Calculated properties

## Y₃Mg₂ (R3̄c)
r²SCAN results
average partial charge on yttrium by Bader partitioning: 0.79 e
average partial charge on magnesium by Bader partitioning: -1.18 e

## Sr₂Cu₅Ga₄ (Fmmm)
r²SCAN results
average partial charge on strontium by Bader partitioning: 1.36 e
average partial charge on copper by Bader partitioning: -0.39 e
average partial charge on gallium by Bader partitioning: -0.20 e

## ZrAt₂Cl (Cmcm)
r2SCAN+rVV10 results
average partial charge on zirconium by Bader partitioning: 1.70 e
average partial charge on astatine by Bader partitioning: -0.49 e
average partial charge on chlorine by Bader partitioning: -0.72 e

## CuAg₂Zn₄ (C2/m)
r²SCAN results
average partial charge on copper by Bader partitioning: -0.12 e
average partial charge on silver by Bader partitioning: -0.19 e
average partial charge on zinc by Bader partitioning: 0.13 e

## LaAg₂Al (P6₃/mmc)
r²SCAN results
average partial charge on lanthanum by Bader partitioning: 1.52 e
average partial charge on silver by Bader partitioning: -1.08 e
average partial charge on aluminum by Bader partitioning: 0.64 e

## Y₄Rh₇Si₆ (Im3̄m)
r²SCAN results
average partial charge on yttrium by Bader partitioning: 1.77 e
average partial charge on rhodium by Bader partitioning: -0.98 e
average partial charge on silicon by Bader partitioning: -0.03 e

## Ho₄CoCd (F4̄3m)
r²SCAN results
average partial charge on holmium by Bader partitioning: 0.90 e
average partial charge on cobalt by Bader partitioning: -2.19 e
average partial charge on cadmium by Bader partitioning: -1.35 e

## NiPdAuSn (F-43m)
r²SCAN results
average partial charge on nickel by Bader partitioning: 0.05 e
average partial charge on palladium by Bader partitioning: -0.31 e
average partial charge on gold by Bader partitioning: -0.43 e
average partial charge on tin by Bader partitioning: 0.69 e

## Fr₂PtSe₂ (Immm)
r2SCAN+rVV10 results
average partial charge on francium by Bader partitioning: 0.77 e
average partial charge on platinum by Bader partitioning: -0.15 e
average partial charge on selenium by Bader partitioning: -0.69 e

## La₃Pd₂CuIn₃ (P6̄2m)
r²SCAN results
average partial charge on lanthanum by Bader partitioning: 1.42 e
average partial charge on palladium by Bader partitioning: -1.27 e
average partial charge on copper by Bader partitioning: -0.66 e
average partial charge on indium by Bader partitioning: -0.35 e

## Cu₅Zn₃ (P4/mmm)
r²SCAN results
average partial charge on copper by Bader partitioning: -0.11 e
average partial charge on zinc by Bader partitioning: 0.19 e

## YNiGe (Imm2)
r²SCAN results
average partial charge on yttrium by Bader partitioning: 1.67 e
average partial charge on nickel by Bader partitioning: -0.70 e
average partial charge on germanium by Bader partitioning: -0.96 e